## dissociation of adsorbed Ni(CH<sub>2</sub>CHCH<sub>2</sub>)<sub>2</sub> into adsorbed Ni(CH<sub>2</sub>CHCH<sub>2</sub>) and CH<sub>2</sub>CHCH<sub>2</sub> on mixed Ni/Si-terminated NiSi(111) precovered with 7.8 nickel atoms per nm², cell cross-section 1.16 nm^2
harmonic transition-state theory on r²SCAN+rVV10//rev-vdW-DF2 results
remark: the same calculation in rev-vdW-DF2 missed its lab check on clean surfaces' barriers; an adsorbed state may be short-lived; the barrier may be far too high, as the path may not begin at the reactant's lowest pose; may be too fast, as any rise to the separated fragments isn't counted
log10 of the forward rate constant in s⁻¹ (200 °C): 7.7
log10 of the forward rate constant in s⁻¹ (300 °C): 8.6
log10 of the forward rate constant in s⁻¹ (400 °C): 9.2

## the reaction CH3N(CH2)CH3* → CH3N(CH)CH3* + H* on Al/Ru-terminated RuAl(110)
harmonic transition-state theory on r²SCAN+rVV10//rev-vdW-DF2 results
remark: the same calculation in rev-vdW-DF2 missed its lab check on barriers; the slab's lower magnetic state isn't used
log10 of the forward rate constant in s⁻¹ (200 °C): 11.7
log10 of the forward rate constant in s⁻¹ (300 °C): 11.9
log10 of the forward rate constant in s⁻¹ (400 °C): 12.1
log10 of the backward rate constant in s⁻¹ (300 °C, per site at unit coverages): 7.1

## loss of F from adsorbed Al(N(CH<sub>3</sub>)<sub>2</sub>)F to the Al-terminated (110) surface of D023 ZrAl<sub>3</sub>, leaving Al(N(CH<sub>3</sub>)<sub>2</sub>)*
harmonic transition-state theory on r²SCAN+rVV10//rev-vdW-DF2 results
remark: the same calculation in rev-vdW-DF2 missed its lab check on barriers
log10 of the forward rate constant in s⁻¹ (200 °C): 4.1
log10 of the forward rate constant in s⁻¹ (300 °C): 5.6
log10 of the forward rate constant in s⁻¹ (400 °C): 6.6
log10 of the backward rate constant in s⁻¹ (300 °C, per site at unit coverages): 9.8

## CF<sub>2</sub>C(O)CC(CF<sub>3</sub>)O* → CF<sub>3</sub>C(O)CC(CF)O* + F* step on a θ-CuAl<sub>2</sub>(101) slab with mixed Al/Cu termination
harmonic transition-state theory on RPBE//rev-vdW-DF2 results
remark: the surface itself rearranges
log10 of the forward rate constant in s⁻¹ (200 °C): 6.8
log10 of the forward rate constant in s⁻¹ (300 °C): 7.9
log10 of the forward rate constant in s⁻¹ (400 °C): 8.6
log10 of the backward rate constant in s⁻¹ (300 °C, per site at unit coverages): -3.5

## dissociation of adsorbed Si<sub>3</sub>H<sub>8</sub> into SiH<sub>3</sub>SiH<sub>2</sub>SiH<sub>2</sub>* and H* on Si-terminated MoSi<sub>2</sub>(112) (tetragonal phase) bearing 1.8 C<sub>6</sub>H<sub>6</sub> per nm², cell cross-section 1.65 nm^2
harmonic transition-state theory on RPBE//rev-vdW-DF2 results
remark: the reactant is unbound in this method, so this means little
log10 of the forward rate constant in s⁻¹ (200 °C): 4.9
log10 of the forward rate constant in s⁻¹ (300 °C): 6.1
log10 of the forward rate constant in s⁻¹ (400 °C): 6.9

## elementary step SiHBr<sub>2</sub>* → SiBr<sub>2</sub>* + H* on the Si-terminated (210) surface of HfSi (cell with b < c < a)
harmonic transition-state theory on RPBE//rev-vdW-DF2 results
log10 of the forward rate constant in s⁻¹ (200 °C): 4.4
log10 of the forward rate constant in s⁻¹ (300 °C): 6.0
log10 of the forward rate constant in s⁻¹ (400 °C): 7.1
log10 of the backward rate constant in s⁻¹ (300 °C, per site at unit coverages): 7.8

## CCCHCC* → CCCCC* + H* on I-precovered Al/Co-terminated CoAl(110) (3.3 I/nm²), cell cross-section 0.91 nm^2
harmonic transition-state theory on rev-vdW-DF2 results
remark: this method missed its lab check on clean surfaces' barriers
log10 of the forward rate constant in s⁻¹ (200 °C): -8.1
log10 of the forward rate constant in s⁻¹ (300 °C): -4.3
log10 of the forward rate constant in s⁻¹ (400 °C): -1.5
log10 of the backward rate constant in s⁻¹ (300 °C, per site at unit coverages): -0.3

## decomposition of *SiH<sub>3</sub>SiH<sub>2</sub>SiH<sub>2</sub> to *SiH<sub>2</sub>SiH<sub>2</sub> and *SiH<sub>3</sub> over ScSi(010) terminated by both Sc and Si (lattice constants c < a < b)
harmonic transition-state theory on rev-vdW-DF2 results
remark: this method missed its lab check on barriers; an adsorbate has partly split
log10 of the forward rate constant in s⁻¹ (200 °C): 8.2
log10 of the forward rate constant in s⁻¹ (300 °C): 9.0
log10 of the forward rate constant in s⁻¹ (400 °C): 9.5

## reaction TiCpCl3* → Ti(cyclo[CCHCHCHCH])Cl3* + H* on Al-terminated Al3Ti(110) precovered with 7.1 CH3 per nm², cell cross-section 1.4 nm^2
harmonic transition-state theory on rev-vdW-DF2 results
remark: this method missed its lab check on clean surfaces' barriers; an adsorbed state may be short-lived; the layer has a lower arrangement that the search missed; the search may have missed a lower arrangement of the layer; the layer is metastable; may be too fast, as any rise to the separated fragments isn't counted
log10 of the forward rate constant in s⁻¹ (200 °C): -7.9
log10 of the forward rate constant in s⁻¹ (300 °C): -4.3
log10 of the forward rate constant in s⁻¹ (400 °C): -1.8

## reaction Ru(C2H5)(Cp)* → Ru(Cp)* + C2H5* on Ru(10-11)
harmonic transition-state theory on RPBE//rev-vdW-DF2 results
remark: an adsorbate's ring lies on the surface, and has nearly left its metal; the barrier may be too low, as DFT didn't follow the whole path; the barrier may be far too high, as the path may not begin at the reactant's lowest pose
log10 of the forward rate constant in s⁻¹ (200 °C): 5.4
log10 of the forward rate constant in s⁻¹ (300 °C): 6.6
log10 of the forward rate constant in s⁻¹ (400 °C): 7.4

## ligand loss from adsorbed Mo(N(CH<sub>3</sub>)<sub>2</sub>)4 to adsorbed Mo(N(CH<sub>3</sub>)<sub>2</sub>)3 plus adsorbed N(CH<sub>3</sub>)<sub>2</sub> on the (321) face of molybdenum precovered with 13.2 O per nm², cell cross-section 1.67 nm^2
harmonic transition-state theory on optB88-vdW//rev-vdW-DF2 results
remark: the same calculation in rev-vdW-DF2 missed its lab check on clean surfaces' barriers; the layer has a lower arrangement that the search missed
log10 of the forward rate constant in s⁻¹ (200 °C): 12.6
log10 of the forward rate constant in s⁻¹ (300 °C): 12.6
log10 of the forward rate constant in s⁻¹ (400 °C): 12.6
log10 of the reaction probability per collision from the gas (300 °C, if the layer doesn't block it): 0.0

## C<sub>2</sub>H<sub>6</sub>_ad → 2 CH<sub>3</sub>_ad on Rh(100)
harmonic transition-state theory on r²SCAN+rVV10//rev-vdW-DF2 results
remark: the same calculation in rev-vdW-DF2 missed its lab check on barriers
log10 of the forward rate constant in s⁻¹ (200 °C): -4.3
log10 of the forward rate constant in s⁻¹ (300 °C): -1.5
log10 of the forward rate constant in s⁻¹ (400 °C): 0.4
log10 of the backward rate constant in s⁻¹ (300 °C, per site at unit coverages): -2.3
log10 of the reaction probability per collision from the gas (300 °C): -12.1

## CH<sub>3</sub>CH(ads) → CH<sub>3</sub>C(ads) + H(ads) on Al-terminated NiAl(100)
harmonic transition-state theory on RPBE//rev-vdW-DF2 results
log10 of the forward rate constant in s⁻¹ (200 °C): -0.3
log10 of the forward rate constant in s⁻¹ (300 °C): 2.1
log10 of the forward rate constant in s⁻¹ (400 °C): 3.9
log10 of the backward rate constant in s⁻¹ (300 °C, per site at unit coverages): 0.9

## reaction MoO2Br2* + Si* → MoO2Br* + SiBr* on Si-terminated Mo3Si(110) precovered with 11.8 O per nm², cell cross-section 1.35 nm^2
harmonic transition-state theory on rev-vdW-DF2 results
remark: this method missed its lab check on clean surfaces' barriers; the surface itself rearranges; the layer rearranges into a higher form than its reference, and a lower one may exist; the layer has a lower arrangement that the search missed; the barrier may be too low, as DFT didn't follow the whole path; DFT didn't follow the whole path
log10 of the forward rate constant in s⁻¹ (200 °C, per site at unit coverages): -6.4
log10 of the forward rate constant in s⁻¹ (300 °C, per site at unit coverages): -3.0
log10 of the forward rate constant in s⁻¹ (400 °C, per site at unit coverages): -0.5

## OH* → H* + O* elementary step on the (112) facet of tetragonal WSi<sub>2</sub> (Si termination, 14.5 O/nm² precoverage), cell cross-section 1.24 nm^2
harmonic transition-state theory on RPBE//rev-vdW-DF2 results
remark: the surface itself rearranges; the layer rearranges into a higher form than its reference, and a lower one may exist; the layer has a lower arrangement that the search missed; the layer rearranges into a lower form than its reference; may include a further rebuilding of the surface
log10 of the forward rate constant in s⁻¹ (200 °C): -9.8
log10 of the forward rate constant in s⁻¹ (300 °C): -5.9
log10 of the forward rate constant in s⁻¹ (400 °C): -3.1

## Co/Si-terminated CoSi<sub>2</sub>(110): SiHOC(CH<sub>3</sub>)(CHC(CH<sub>3</sub>)(O))* -> SiOC(CH<sub>3</sub>)(CHC(CH<sub>3</sub>)(O))* + H*
harmonic transition-state theory on optB88-vdW//rev-vdW-DF2 results
remark: the same calculation in rev-vdW-DF2 missed its lab check on barriers
log10 of the forward rate constant in s⁻¹ (200 °C): 8.6
log10 of the forward rate constant in s⁻¹ (300 °C): 9.5
log10 of the forward rate constant in s⁻¹ (400 °C): 10.1
log10 of the backward rate constant in s⁻¹ (300 °C, per site at unit coverages): 12.3

## the reaction NiCp2* + H* → Ni(Cp)* + CpH* on Ni(111)
harmonic transition-state theory on r²SCAN+rVV10//rev-vdW-DF2 results
remark: the same calculation in rev-vdW-DF2 missed its lab check on barriers; its magnetic state may differ from rev-vdW-DF2's; the path may rise further; only an estimate, as no saddle converged
log10 of the forward rate constant in s⁻¹ (200 °C, per site at unit coverages): 6.2
log10 of the forward rate constant in s⁻¹ (300 °C, per site at unit coverages): 7.2
log10 of the forward rate constant in s⁻¹ (400 °C, per site at unit coverages): 7.9
log10 of the backward rate constant in s⁻¹ (300 °C, per site at unit coverages): -0.5

## the reaction AlH(acac)* → AlH* + acac* on Al-terminated Ni2Al3(10-11), acac: acetylacetonate
harmonic transition-state theory on rev-vdW-DF2 results
remark: this method missed its lab check on barriers
log10 of the forward rate constant in s⁻¹ (200 °C): 2.9
log10 of the forward rate constant in s⁻¹ (300 °C): 4.7
log10 of the forward rate constant in s⁻¹ (400 °C): 6.0
log10 of the backward rate constant in s⁻¹ (300 °C, per site at unit coverages): 5.5

## the reaction CH3CH2CH2* → CH3CHCH2* + H* on Ir(100)
harmonic transition-state theory on rev-vdW-DF2 results
remark: this method missed its lab check on barriers
log10 of the forward rate constant in s⁻¹ (200 °C): 11.2
log10 of the forward rate constant in s⁻¹ (300 °C): 11.5
log10 of the forward rate constant in s⁻¹ (400 °C): 11.6
log10 of the backward rate constant in s⁻¹ (300 °C, per site at unit coverages): 5.3

## Ni(CH<sub>2</sub>CHCH<sub>2</sub>)<sub>2</sub>* → Ni(CH<sub>2</sub>CHCH<sub>2</sub>)(CH<sub>2</sub>CHCH)* + H* on the Ni-terminated (100) surface of δ-Ni<sub>2</sub>Si (b < a < c setting) with 2.9 N(CH<sub>3</sub>)<sub>2</sub>/nm² preadsorbed, cell cross-section 1.05 nm^2
harmonic transition-state theory on optB88-vdW//rev-vdW-DF2 results
remark: the same calculation in rev-vdW-DF2 missed its lab check on clean surfaces' barriers; the layer rearranges into a higher form than its reference, and a lower one may exist; an adsorbed state may be short-lived; may be too fast, as any rise to the separated fragments isn't counted
log10 of the forward rate constant in s⁻¹ (200 °C): 4.4
log10 of the forward rate constant in s⁻¹ (300 °C): 5.8
log10 of the forward rate constant in s⁻¹ (400 °C): 6.9

## reaction Co(tmeda)Cl2* → CoCl2* + tmeda* on Co/Si-terminated CoSi(100) precovered with 10.2 H per nm², 1.56 nm² cell, tmeda: tetramethylethylenediamine
harmonic transition-state theory on r²SCAN+rVV10//rev-vdW-DF2 results
remark: the same calculation in rev-vdW-DF2 missed its lab check on clean surfaces' barriers; the barrier may be too high, as the path starts above the reactants' lowest state; the energy of spin polarization is rev-vdW-DF2's; only an estimate, as no saddle converged; the slab's lower magnetic state isn't used; may be too fast, as any rise to the separated fragments isn't counted
log10 of the forward rate constant in s⁻¹ (200 °C): 5.2
log10 of the forward rate constant in s⁻¹ (300 °C): 7.2
log10 of the forward rate constant in s⁻¹ (400 °C): 8.5
log10 of the reaction probability per collision from the gas (300 °C, if the layer doesn't block it): -7.8

## H loss from cyclo[CH(SiH<sub>3</sub>)CHCHCHCH]* to the surface, giving cyclo[CH(SiH<sub>2</sub>)CHCHCHCH]* + H*, on Si/Ti-terminated Ti<sub>5</sub>Si<sub>3</sub>(0001)
harmonic transition-state theory on rev-vdW-DF2 results
remark: this method missed its lab check on barriers; the program warned about an electronic state; it probably has a faster way to split
log10 of the forward rate constant in s⁻¹ (200 °C): 9.4
log10 of the forward rate constant in s⁻¹ (300 °C): 10.0
log10 of the forward rate constant in s⁻¹ (400 °C): 10.5
log10 of the backward rate constant in s⁻¹ (300 °C, per site at unit coverages): -1.2
log10 of the reaction probability per collision from the gas (300 °C): 0.0

## reaction Pt(CH3C(O)CHC(CH2)O)(acac)* → Pt(acac)* + CH3C(O)CHC(CH2)O* on Si-terminated PtSi(011) (axes b < a < c), acac: acetylacetonate
harmonic transition-state theory on optB88-vdW//rev-vdW-DF2 results
remark: the same calculation in rev-vdW-DF2 missed its lab check on barriers
log10 of the forward rate constant in s⁻¹ (200 °C): 9.5
log10 of the forward rate constant in s⁻¹ (300 °C): 10.2
log10 of the forward rate constant in s⁻¹ (400 °C): 10.6
log10 of the backward rate constant in s⁻¹ (300 °C, per site at unit coverages): 1.3

## reaction TaCp2(NH)* → TaCp2N* + H* on N-terminated ε-TaN(10-11)
harmonic transition-state theory on optB88-vdW//rev-vdW-DF2 results
remark: the same calculation in rev-vdW-DF2 missed its lab check on barriers
log10 of the forward rate constant in s⁻¹ (200 °C): -0.6
log10 of the forward rate constant in s⁻¹ (300 °C): 1.9
log10 of the forward rate constant in s⁻¹ (400 °C): 3.6

## the reaction ZrCl4* + SiCl3* → ZrCl3* + SiCl4* on Si-terminated ZrSi2(021) (axes c < a < b)
harmonic transition-state theory on rev-vdW-DF2 results
remark: this method missed its lab check on barriers; close to its periodic image, so may depend on the cell's size; a lower path, on which other bonds change too, may exist; further bonds break past the saddle
log10 of the forward rate constant in s⁻¹ (200 °C, per site at unit coverages): -4.1
log10 of the forward rate constant in s⁻¹ (300 °C, per site at unit coverages): -1.1
log10 of the forward rate constant in s⁻¹ (400 °C, per site at unit coverages): 0.9
log10 of the backward rate constant in s⁻¹ (300 °C, per site at unit coverages): 7.1

## CH<sub>3</sub>CH<sub>2</sub>CH<sub>2</sub>C(ads) → CH<sub>3</sub>CH<sub>2</sub>CHC(ads) + H(ads) on C54-TiSi<sub>2</sub>(131) (Si/Ti termination, a < b < c)
harmonic transition-state theory on rev-vdW-DF2 results
remark: this method missed its lab check on barriers
log10 of the forward rate constant in s⁻¹ (200 °C): 7.8
log10 of the forward rate constant in s⁻¹ (300 °C): 8.9
log10 of the forward rate constant in s⁻¹ (400 °C): 9.6
log10 of the backward rate constant in s⁻¹ (300 °C, per site at unit coverages): 8.9

## reaction AlH3(N(CH3)3)* → AlH2(N(CH3)3)* + H* on Al-terminated Al3Ta(110) precovered with 7.2 Cl per nm², cell cross-section 1.4 nm^2
harmonic transition-state theory on optB88-vdW//rev-vdW-DF2 results
remark: the same calculation in rev-vdW-DF2 missed its lab check on clean surfaces' barriers; the surface itself rearranges; an adsorbed state may be short-lived; the layer has a lower arrangement that the search missed; may include a further rebuilding of the surface; may be too fast, as any rise to the separated fragments isn't counted
log10 of the forward rate constant in s⁻¹ (200 °C): 12.0
log10 of the forward rate constant in s⁻¹ (300 °C): 12.1
log10 of the forward rate constant in s⁻¹ (400 °C): 12.2

## the reaction Mo((CH3)3CN)2(NH2)* → Mo((CH3)3CN)(NH2)* + (CH3)3CN* on Mo/N-terminated β-Mo2N(001)
harmonic transition-state theory on r²SCAN+rVV10//rev-vdW-DF2 results
remark: the same calculation in rev-vdW-DF2 missed its lab check on barriers; the program warned about an electronic state; only an estimate, as no saddle converged
log10 of the forward rate constant in s⁻¹ (200 °C): 4.2
log10 of the forward rate constant in s⁻¹ (300 °C): 5.8
log10 of the forward rate constant in s⁻¹ (400 °C): 6.9
log10 of the backward rate constant in s⁻¹ (300 °C, per site at unit coverages): 4.6

## decomposition of HfNCl<sub>3</sub>* into HfCl<sub>3</sub>* and N* over Hf/N-terminated HfN(100)
harmonic transition-state theory on optB88-vdW//rev-vdW-DF2 results
remark: the same calculation in rev-vdW-DF2 missed its lab check on barriers; the saddle has no imaginary mode on a rigid slab; the barrier may be too low, as DFT didn't follow the whole path
log10 of the forward rate constant in s⁻¹ (200 °C): -27.3
log10 of the forward rate constant in s⁻¹ (300 °C): -20.3
log10 of the forward rate constant in s⁻¹ (400 °C): -15.4
log10 of the backward rate constant in s⁻¹ (300 °C, per site at unit coverages): 4.2

## Si<sub>2</sub>Cl<sub>6</sub>(ads) → SiCl<sub>2</sub>SiCl<sub>3</sub>(ads) + Cl(ads) on TaSi<sub>2</sub>(10-12) (Si termination, I precoverage 5.2 nm⁻²), cell cross-section 1.53 nm^2
harmonic transition-state theory on r²SCAN+rVV10//rev-vdW-DF2 results
remark: the same calculation in rev-vdW-DF2 missed its lab check on clean surfaces' barriers; the saddle has no imaginary mode on a rigid slab; may be too fast, as any rise to the separated fragments isn't counted
log10 of the forward rate constant in s⁻¹ (200 °C): -6.2
log10 of the forward rate constant in s⁻¹ (300 °C): -3.1
log10 of the forward rate constant in s⁻¹ (400 °C): -0.9
log10 of the reaction probability per collision from the gas (300 °C, if the layer doesn't block it): -15.2